{"compound": "WMo3Te2Se6", "space_group": "P3m1", "method": "r2SCAN+rVV10 and r2SCAN", "mean longitudinal polar phonon [meV]": 32}
{"compound": "Sr2NbN3", "space_group": "Cmc21", "method": "r2SCAN", "mean longitudinal polar phonon [meV]": 59}
{"compound": "LaSiTe3", "space_group": "P21/c", "method": "r2SCAN+rVV10 and r2SCAN", "mean longitudinal polar phonon [meV]": 17}
{"compound": "Mg(NH3)2Br2", "space_group": "Pnma", "method": "r2SCAN+rVV10 and r2SCAN", "mean longitudinal polar phonon [meV]": 35}